Simulation summary

Calculations on Zn2VO(PO4)2(100) surface (#108) (a half layer of VO termination above O, from the bulk band edges) with r²SCAN+U yield a conduction band minimum below the vacuum level of 4.08 eV.
With r²SCAN+rVV10 with HSE06 band edges, we obtain for V_Sb in InAl4Sb5 (#44) (site 2b at 0 0.5 0.22) (remark: further charges may be stable) an unpaired-spin count for q = +1 of 0.00, an unpaired-spin count for q = -1 of 0.00, an unpaired-spin count for q = -2 of 1 and an unpaired-spin count for q = -3 of 0.00.
With r²SCAN+rVV10, we obtain for NbS2 (P1) (layer: kind 1 of 3) an E_exfol of 22.7 meV/Å², an E_exf per atom of 74 meV atom⁻¹, an exfoliation energy from a more stable stacking of 24.6 meV/Å², a Fermi-level DOS of the isolated layer of 0.64 per eV per atom and a work function of the layer of 5.45 eV.
With r²SCAN+rVV10, we obtain for RbPuSn2F8 (#10) a centre-to-centre layer separation in the crystal of 6.31 Å and a closest interlayer contact distance of 2.55 Å.
With r²SCAN+rVV10 with HSE06 band edges, we obtain for Cr_Zn in Sr2ZnP2 (#36) (in the growth that favours it most) a formation energy in the +3 charge state with the Fermi level at the valence band maximum of 0.47 eV, a formation energy in the +2 charge state with the Fermi level at the valence band maximum of 0.01 eV, a formation energy in the +1 charge state with the Fermi level at the valence band maximum of 0.09 eV, a formation energy in the 0 charge state with the Fermi level at the valence band maximum of 0.47 eV and a formation energy in the -1 charge state with the Fermi level at the valence band maximum of 1.22 eV.
Calculations on V_Ba^{0} in Ba4SiP4 (#218) (site 8e at 0.15 0.15 0.15, Ba-rich) with r²SCAN+rVV10 yield a change in net magnetic moment of 0.0 μ_B.
With r2SCAN, we obtain for a self-trapped hole in tetragonal barium peroxide an energy gain of the trapped state over the delocalized state of 0.93 eV, a height of the level above the top of the valence band of 2.15 eV, a lattice deformation energy of 1.22 eV and a hopping barrier of 0.37 eV.
With r²SCAN with HSE06 band edges, we obtain for Fe_i in rhombohedral yttrium oxyfluoride (remark: further charges may be stable) an E(+1/0) - E_VBM of 5.45 eV and an E_CBM - E(+1/0) of 1.19 eV.